{"formula": "CaVAs2O8", "sg": "C2/m", "case": "(100) surface, 8.0 Å film", "xc": "HSEsol", "electron affinity [eV]": 6.1}
{"formula": "Nb2Mo3Se10", "sg": "Cm", "case": "sheet, 1 layer", "xc": "r²SCAN+D3(BJ)", "electron affinity [eV]": 5.4}